Computed values

| Compound | Case | Functional | Remark | Result |
|---|---|---|---|---|
| bare W(110) | reaction MoO2(acac)2 → C10H13MoO6* + H* (by C-H scission; MoO2(acac)2 = bis(acetylacetonato)dioxomolybdenum) at a full inhibitor layer of bis(dimethylamino)dimethylsilane (bound by SiMe2(NMe2)2 → SiC4H12N* + C2H6N*; 1.3 per nm²), less one molecule per cell,, 1.48 nm² cell | r2SCAN+rVV10 | - | partial charge of the reacting W atom at the transition state from Bader analysis 0.31 e; partial charge of the reacting C atom at the transition state from Bader analysis -0.16 e; partial charge of the reacting H atom at the transition state from Bader analysis -0.14 e |
| uncovered WC(0001) terminated by W | reaction Ru(dmbd)(CO)3 → Ru(dmbd)(CO)2* + CO* (Ru(dmbd)(CO)3 = tricarbonyl(2,3-dimethylbutadiene)ruthenium), supercell area of 0.88 nm² | r2SCAN+rVV10 | other bonds change too | partial charge of the reacting W atom at the transition state from Bader analysis 1.32 e; partial charge of the reacting Ru atom at the transition state from Bader analysis 0.42 e; partial charge of the reacting C atom at the transition state from Bader analysis 0.21 e |